Simulation summary

Within HISS, the O<sub>2</sub> interstitial in amorphous In-Ga oxide with a cation ratio of In:Ga = 2:1 (site-averaged next to voids, Fermi level at E<sub>c</sub>, reference state: gaseous O<sub>2</sub>) (remark: a learned potential made the glass; not checked against measurements, and a related check on crystals missed; without dispersion) is found to have an E<sub>form</sub>, charge state -1 of 0.02 eV. Within r2SCAN, an O atom (bonded to 2 In, 1 Ga and 1 Zn; 2.88 Å from the defect) at an O vacancy holding one H (charge -1; as H on metal; the missing O was bonded to 1 In and 2 Ga; nearest metals In at 1.8 Å, Ga at 1.8 Å, Ga at 2.4 Å, Zn at 2.8 Å and In at 2.9 Å) in a-InGaZnO (In:Ga:Zn = 2:3:1) (remark: such values missed their lab check; a learned potential made the glass; metals trap two of the electrons, and in HSE06 such forms are almost never as stable as charge +1) is found to have a nuclear quadrupole coupling constant C_Q of ¹⁷O of -1.71 MHz and a η<sub>Q</sub> of 0.46. polar orthorhombic (Pca21) ZrO<sub>2</sub> with Tb on 12.5% of the cation sites and compensating vacancies on 3.12% of the O sites (zero stress, single Zr<sub>28</sub>Tb<sub>4</sub>O<sub>62</sub> SQS, single domain, axis 1 ∥ long axis, axis 3 ∥ P (fluorite reference)) was studied in LDA (remark: not checked against measurements; a more distorted form of the stress-free polar phase is lower), where its stress-form piezoelectric constant (e33) equals -1.02 C/m², its stress-form piezoelectric constant (e31) equals 1.74 C/m², its stress-form piezoelectric constant (e32) equals -1.02 C/m², its stress-form piezoelectric constant (e15) equals 0.18 C/m² and its stress-form piezoelectric constant (e24) equals 0.97 C/m². Within RPBE on PBEsol geometries, interstitial He at the ⟨100⟩ edge dislocation in Ta (space group Im-3m) (Burgers vector ⟨100⟩, line along ⟨011⟩, glide plane (011), one defect per 9.3 Å of line) (remark: the same calculation in r2SCAN missed its lab check) is found to have an E<sub>b</sub> to the dislocation, positive if attractive of 1.64 eV. Sc on Hf's site next to interstitial Li in monoclinic HfO2 (space group P21/c) (charge +1, spin 1/2, about C1 symmetry, nucleus: O with 3 Hf at 2.03 to 2.18 Å, 2.79 Å from the atom with the most spin) was studied in r2SCAN on HSE06 geometries, where its Voronoi spin population of the atom equals 0.050 electrons. An O atom (bonded to 2 In and 2 Zn at 1.97 to 2.31 Å) in a-InZnO (In:Zn = 1:5) (quenched structure 3, no defects) was studied in LAK on r2SCAN geometries (remark: such values missed their lab check; a learned potential made the glass), where its nuclear quadrupole coupling constant C_Q of ¹⁷O equals 2.87 MHz. an O-decorated N vacancy near the SiO<sub>2</sub>/Si<sub>3</sub>N<sub>4</sub> interface (z = 1.8 Å into amorphous Si<sub>3</sub>N<sub>4</sub>, with z = 0 at interface 1) was studied in r2SCAN (remark: one site in one model; the same calculation in HSE06 missed its lab check), where its ε(+1/-1) − E<sub>VBM</sub>, a-Si<sub>3</sub>N<sub>4</sub> equals 1.81 eV. Within HSE06, V_Al near the SiO<sub>2</sub>/Al<sub>0.25</sub>Ga<sub>0.75</sub>N interface on the polar faces of Al<sub>0.25</sub>Ga<sub>0.75</sub>N (3.9 Å deep in Al<sub>0.25</sub>Ga<sub>0.75</sub>N from interface 2, the N-polar (000-1) face of Al<sub>0.25</sub>Ga<sub>0.75</sub>N in contact with SiO<sub>2</sub>, 4-fold N coordinated) (remark: one site in one model; the defect moves or rebonds away from this site) is found to have a total spin magnetization in charge state +4 of 1 Bohr magnetons, a d<sub>min</sub>(N–N) across the vacancy, q = +4 of 1.26 Å and a Hirshfeld spin population of the most spin-polarized atom, N, charge state +4 of 0.73 Bohr magnetons.